First-principles data

Calculations on the (11-20) surface of Ti3Cu4Al2 in P-3m1 (4.2 Å film) with GGA-PBEsol yield a magnetic moment per atom of 0.21 μB/atom. With GGA-PBEsol, we obtain for the (110) InNiLi2 surface in F-43m (4.3 Å slab) a WF of 3.65 eV. With GGA-PBEsol, we obtain for the point defect Sb_P[0] in Ba2Li2PSb in P-6m2 (24 atoms per supercell) a theoretical largest energy gap near the Fermi level of 0.605 eV and a theoretical E_LUMO − E_HOMO of 0.605 eV. Calculations on the (110) Zn5Zr4Ca surface in P4/mmm (9.5 Å slab) with HSEsol yield a D(E) averaged from about 0.2 eV below to about 0.2 eV above EF of 0.554 states/eV per atom. With SevenNet-0 (machine-learned potential), we obtain for Pd4Pt3CuFe in Fmm2 an average volume per atom of 14.8 A^3/atom. With r²SCAN, we obtain for RuNb3Ta5 in Imm2 a theoretical bandgap of 0.00 eV. Calculations on ordered Mg0.8Zn0.2Rh in P4/mmm with GGA-PBEsol (remark: without LO-TO splitting) yield a top zone-centre optical mode of 324 1/cm. Calculations on PuCaO4 in R-3m with PBEsol+U yield a maximum local spin moment of 2.701 μB. With TM, we obtain for the (11-20) MoRbTeO6 surface in P312 (5.3 Å slab) (remark: doubtful: the cell's symmetry or starting geometry may have kept it from a lower structure) a WF of 4.94 eV. When Pt3Cr (Pm-3m) is measured, the ordered moment is 2.22 μB (for Cr, 300 K, ordered alloy). Calculations on L12 Pt3Cr with r2SCAN-L yield a D(E) averaged from about 0.4 eV below to about 0.4 eV above EF of 1.085 states/eV per atom, a spin polarization P close to the Fermi level of 53.83 % and a maximum local spin moment of 2.884 μB. Calculations on the point defect Mg_V in corundum-type V2O3 in R-3c (Mg doping level: 6.25%) with r2SCAN+D3(BJ)-ATM yield a D(E) averaged from about 0.4 eV below to about 0.4 eV above EF of 0.431 states/eV per atom, a spin polarization P close to the Fermi level of 99.14 %, a total spin magnetic moment of the cell of 29 μB and a maximum local spin moment of 1.685 μB. With r²SCAN, we obtain for AlYCO in R-3m an average volume per atom of 13.4 A^3/atom. With GGA-PBEsol, we obtain for the point defect F_B in CrB-type NiB (1 out of 12) a ΔE_sub of 0.83 eV. With GGA-PBEsol, we obtain for the point defect In_Mn in Fe2MnSi in Fm-3m (1 out of 8) a ΔE_sub of 1.93 eV. Calculations on the point defect Sb_Mg (site 1 of 3) in MoMg3O6 in R3 (1 out of 21) with MS-B86bl yield a total spin magnetic moment of the cell of 3 μB and a maximum local spin moment of 0.774 μB. Calculations on the point defect Ni_In (site 1 of 3) in In7Te10 in R32 (1 out of 14) with r²SCAN (remark: doubtful: the run may have ended in a false, metastable or unconverged electronic or spin state) yield a ΔE_sub of 1.98 eV. Calculations on CuPS3 in C2/m with HSE06 yield a mean separation ⟨d⟩ between phosphorus and its 4 closest neighbors of 2.052 Å. With BEEF-vdW, we obtain for InPO4 in I-4 an electron band mass of 0.59 m_e. Calculations on GaCdNO in Pca21 with r²SCAN yield an electron band mass of 0.14 m_e. Calculations on Cr7MnW4Ge2Si2 in Fmm2 with PBEsol+DMFT yield a largest persistent d-electron local moment in the paramagnet of 1.349 μB, a maximum short-time (τ = 0) d-shell moment of 2.326 μB and a mass enhancement factor of 1.678. With GGA-PBEsol, we obtain for GaIn2Te3 in I4/mmm a lowest optical-branch frequency at the BZ center (negative for an imaginary mode) of 32.12 1/cm. Calculations on the point defect Cl_S (site 2 of 4) in MoW2SnS8 in P-6m2 (1 out of 24) with rev-vdW-DF2 (remark: doubtful: it includes the strain energy of another functional's geometry) yield a ΔE_sub of 1.38 eV. Calculations on the point defect V_Rh[0] (site 3 of 3) in Rh5Sc6Ge in Immm (24-atom supercell, referenced to the pure elements) with r2SCAN+D3(BJ) yield an energy of formation of 2.22 eV. Calculations on PtPd2Yb in P4/mmm with r²SCAN yield a D_calc of 14.26 g/cm³.